Simulation summary

O3-type NaCrS2 in R-3m, I substituting for S, 1 in 14; PET-OMat-S (machine-learned potential); substitution energy E_sub: 1.4 eV
Sb4Se3Te3 in Pm, sheet, 1 layer; PBE+D3(BJ); theoretical band-gap energy: 0.8 eV [expt.: bulk Sb2Se1.5Te1.5 (alloy): optical gap = 0.09 eV (optical properties)]
In2NP in P3m1, No. 156, (11-20) surface plane, 9.7 Å thick film; WC; theoretical band-gap energy: 0.3 eV
WMoSe2Te2 in Cm, No. 8, free-standing 2D crystal, 1-layer-thick film; rev-vdW-DF2; ionization energy: 5.1 eV
TiSi (titanium monosilicide) in Cmmm, No. 65, (100) surface plane, 5.5 Å thick film; DFT-LDA (remark: doubtful: it includes the strain energy of another functional's geometry); surface energy σ: 2.0 J/m^2
In3Ga2P2As3 in R3m, No. 160; PET-OMAD-S (machine-learned potential); incompressibility: 61 GPa
WMo3SSe7 in P3m1, No. 156, Br substituting for Se (site 1 of 7), site fraction 1/21; PET-OMat-S+D3(BJ) (machine-learned potential); substitution energy E_sub: 0.5 eV
InAlO3 in Cm, No. 8; GGA-PBEsol; volume: 11 Å³ per atom